r²SCAN predicts that a Pt_Ir center in SrIr2Ge2 (No. 139) (substitution level 1/10) has a density of electronic states g(E) within roughly 0.4 eV on either side of the Fermi level of 0.272 states/eV per atom.
N12 predicts that a Cd_In center in Mg5Zn2In (No. 69) (substitution level 1/4) has a density of electronic states g(E) within roughly 0.4 eV on either side of the Fermi level of 0.367 states/eV per atom.
WC gives a Ge_Si center (site 4 of 5) in RuNi4Si10 (No. 166) (10% Ge-doped) a density of electronic states g(E) within roughly 0.4 eV on either side of the Fermi level of 0.286 states/eV per atom.
HSE06 predicts that a neutral V_Ti center (11-fold site) in Ti5Ge3 (No. 69) (32-atom supercell) has a density of electronic states g(E) within roughly 0.4 eV on either side of the Fermi level of 0.712 states/eV per atom.